Compound; System; Theory; Remark; Result
amorphous SiO2 with 4.1 OH per nm²; "band of the Si-C stretch of C bonded to two C and Si (mixed with the C-C stretch of CH bonded to two C; bend of CH bonded to two C; one mode per cell) at the reacting site after the step O-H* + SiPh(OMe)3 → O-SiPh(OMe)2* + MeOH, 1.5 nm² cell"; rev-vdW-DF2; "such values missed their lab check in r2SCAN+rVV10; one small patch, and a learned potential made the glass; the product may have lower forms"; harmonic wavenumber 1117 1/cm
amorphous Si3N4 with 4.3 NH2 and 4.3 NH per nm²; "band of the C-H stretch of CH3 bonded to N (the 2nd highest in wavenumber of 3 such; one mode per cell) at the reacting site after the step N-H* + Hf(NMe2)4 → N-Hf(NMe2)3* + HNMe2, 1.2 nm² cell"; r2SCAN+rVV10; "such values missed their lab check in r2SCAN+rVV10; one small patch, and a learned potential made the glass; the product may have lower forms"; "harmonic wavenumber 2999 1/cm; anharmonic vibrational frequency in the Morse approximation 2869 1/cm; harmonic vibrational frequency upon H-to-D isotopic substitution 2210 1/cm"